DFT results

crystal, symmetry, system, functional, remark, energy of substitution [eV]
tetragonal Nb5O8Sr, "P4/m, tetragonal", "Zr at the Nb position (4-fold site), substitution level 1/10", HSE06, -, 0.37
trigonal RuTa2, "P-3m1, trigonal", "Hf at the Ta position (next to 5 Ru and 3 Ta), substitution level 1/24", MACE-MPA-0 (machine-learned potential), -, -0.24
tetragonal GaInP2, "P-4m2, tetragonal", "Sn at the Ga position (site 3 of 3), substitution level 1/8", r2SCAN, -, 1.79
monoclinic AlGaO3, "Cm, monoclinic", "Cl at the O position (site 1 of 9), substitution level 1/27", r²SCAN+D4, doubtful: it includes the strain energy of another functional's geometry, 8.67
chalcopyrite-type P2SnZn, -, "Ni at the Zn position, substitution level 1/8", PBEsol, -, 0.54
benitoite-type BaO9Si4, -, "Ge at the O position (2-fold site), substitution level 1/18", r²SCAN+D3(BJ), -, 9.40
Cu3Au-type Ni3Pt, -, "Ir at the Pt position, substitution level 1/8", BEEF-vdW, doubtful: it includes the strain energy of another functional's geometry, 0.36
monoclinic CuTeY2, "P21/m, monoclinic", "Cd at the Cu position, substitution level 1/8", HSE06, doubtful: it includes the strain energy of another functional's geometry, -0.16